Computed values

1. clausthalite (lead selenide): DFT (PBE) formation energy -0.63 eV per atom [lab value: formation enthalpy = -99.5 kJ/mol (298.15 K, recalculated from 473-573 K data, electrochemical cell)]